Simulation summary

With HSE12, we obtain for the point defect $\mathrm{Al_{Si}}$ (site 1 of 3) in NbTi$_{5}$Si$_{6}$ in Immm (1 in 12) a density of states within about 0.4 eV of the Fermi level of 0.359 states/eV per atom.
With DFT-r2SCAN, we obtain for V$_{2}$NAs in P6$_{3}$/mmc a lattice constant a of 3.079 Å, a lattice constant c of 11.32 Å, a density of 6.815 g/cm³, a mean distance to the nearest neighbour of 2.167 Å and a shortest distance between two atoms of 2.037 Å.
With PET-MAD-S 1.6 (machine-learned potential), we obtain for NbMo$_{2}$ in P$\bar{3}$m1 a bulk modulus of 156 GPa.
Calculations on BaCoTe2O8 in C2/m with HISS yield a calculated band gap of 3.78 eV.
Calculations on Mn$_{6}$Ga$_{5}$Al in Cmmm with DFT-r2SCAN yield a net magnetic moment of 1.42 μB per atom.
Calculations on Bi substituting for Te in MgZn3Se3Te in P3m1 (1 in 4) with DFT-HSE06 (remark: doubtful) yield a calculated widest gap near the Fermi level of 0.561 eV, a net spin moment of the cell of 0.000 μB and a largest spin moment on one atom of 0.000 μB.
With DFT (LDA), we obtain for the (010) surface of Ga2AlB2As5 in Cm (7.4 Å film) (remark: doubtful: it includes the strain energy of another functional's geometry) a surface energy of 0.87 J/m².
Calculations on the point defect $\mathrm{Co_{Pt}}$ in fluorite-type PtSn$_{2}$ in Fm$\bar{3}$m (1 in 8) with HISS (remark: doubtful) yield a density of states within about 0.4 eV of the Fermi level of 0.231 states/eV per atom.
Calculations on the point defect $\mathrm{Sn_{Si}}$ (9-fold site) in BaRh$_{6}$Si$_{4}$ in P$\bar{6}$m2 (25% Sn) with DFT (LDA) yield a density of states within about 0.4 eV of the Fermi level of 0.382 states/eV per atom.
Calculations on a (110)-oriented surface of Ag$_{9}$Cu in P4/m (9.0 Å film) with r2SCAN+D3(BJ)-ATM+SOC yield a work function of 4.18 eV.
Calculations on MgCdTe$_{2}$ in R3m with DFT-HSE06 yield a formation energy of -0.82 eV per atom.
Calculations on a (001) film of TiRh (about 8 Å thick, with Ni for the outermost Rh) with DFT-r2SCAN yield a calculated band gap of 0.00 eV.
With optB88-vdW, we obtain for a sheet of Hf3S2SeTe3 in P31m (1 layer) (remark: doubtful: the gap is so narrow that the bands may be crossed or inverted) a calculated band gap of 0.12 eV.
Calculations on the point defect $\mathrm{S_{N}}$ (site 1 of 2) in ScHf$_{5}$N$_{6}$ in C2/m (1 in 18) with DFT-r2SCAN yield a lattice constant a of 5.579 Å, a lattice constant b of 9.673 Å, a lattice constant c of 5.584 Å, a mean distance from the doped site to its 6 nearest neighbours of 2.443 Å and a change in volume per atom of 2.708 %.
With DFT-PBEsol, we obtain for V substituting for Mo (next to 1 Mo, 3 Ta and 4 W) in Ta2W3Mo4 in P-3m1 (1 in 16) a substitution energy of -0.04 eV.
With AM05, we obtain for Ta substituting for Zr in Mg2ScZrAu2Ag2 in P-4m2 (1 in 4) (remark: doubtful: it includes the strain energy of another functional's geometry) a substitution energy of 1.60 eV.
With DFT-HSE06, we obtain for the (100) surface of HfTiS4 in P21 (5.8 Å film) a surface energy of 0.24 J/m².
With DFT-r2SCAN, we obtain for Y$_{2}$CuGa in P4/mmm a lattice constant a of 3.490 Å and a lattice constant c of 7.179 Å.
With HSE03, we obtain for a (100)-oriented surface of ScIn$_{3}$AlN$_{5}$ in Imm2 (6.9 Å film) an ionization potential of 5.30 eV.
With DFT-PBEsol, we obtain for the (100) face of SmNi4Sn2 intermetallic in I4/mcm, #140 (7.6 Å thin film) a surface energy of 1.52 J/m².
Calculations on Na$_{2}$MoCl$_{2}$F$_{4}$ in C2/m with DFT-r2SCAN (remark: doubtful) yield a hole mass (harmonic mean over directions) of 4.393 m_e.
With rVV10, we obtain for the point defect $\mathrm{W_{Te}}$[0] (next to 2 Mo and 1 W) in WMo$_{3}$Se$_{6}$Te$_{2}$ in Pm (24-atom cell, from the pure elements) a formation energy of 4.53 eV.
With DFT-HSE06, we obtain for the point defect $\mathrm{Cu_{Pt}}$[0] in PtCu$_{2}$Al in C2/m (36-atom cell, from the pure elements) (remark: doubtful: it includes the strain energy of another functional's geometry) a formation energy of 1.46 eV.
Calculations on SrLaAg$_{2}$Ge$_{2}$ in P$\bar{3}$m1 with TM yield a density of states within about 0.4 eV of the Fermi level of 0.634 states/eV per atom.